Calculations on trigonal Cd<sub>5</sub>HgS<sub>3</sub>Te<sub>3</sub> (space group P3m1, trigonal) (+1% biaxial strain in the (11-20) plane) with DFT-PBE yield a strain energy of 0.906 meV per atom and an avg. in-plane stress (+ = tension) of 0.599 GPa. Calculations on monoclinic Hg<sub>4</sub>GeS<sub>6</sub> (space group Cc, monoclinic) (-0.75% biaxial strain in the (001) plane) with PET-OMAD-S+D3(BJ) (machine-learned potential) yield a strain energy of 0.625 meV per atom and an avg. in-plane stress (+ = tension) of -0.588 GPa.